DFT results

formula, symmetry, theory, remark, net magnetic moment μ [μB per atom]
orthorhombic zinc tantalate, -, DFT-HSE06, -, 0.00
HfTiB4, P6/mmm, DFT-r2SCAN, -, 0.00
Er4Pd7Ga6, Im-3m, DFT-r2SCAN, 4f moments left out, 0.00
Ba2Mg3F10, C2/m, DFT-r2SCAN, -, 0.00
RbLiSe, P4/nmm, r2SCAN+rVV10, -, 0.00
HgGa4P4Se, Cm, DFT-HSE06, -, 0.00
BaZnSbF, P4/nmm, DFT-r2SCAN, -, 0.00
Ta3Mn2, P4/mmm, DFT-r2SCAN, -, 0.00